{"formula": "amorphous InGaZnO4 with a low mass density of 4.75 g cm⁻³", "case": "O atom (of a hydroxyl; neighbours Ga at 1.83 Å (which has 4 O), Zn at 2.01 Å (4 O); H at 0.975 Å; 0.97 Å from the defect) at interstitial H (charge -1; as a hydroxyl; nearest metals Ga at 2.3 Å, Zn at 2.4 Å, In at 2.6 Å, Zn at 2.9 Å and In at 3.0 Å)", "xc": "DFT-r2SCAN", "remark": "such values missed their lab check; a learned potential made the glass; metals trap two of the electrons, and in HSE06 such forms are almost never as stable as charge +1; the sign means little, as η is near 1", "C_Q(¹⁷O) [MHz]": 5.18, "EFG tensor asymmetry": 0.99}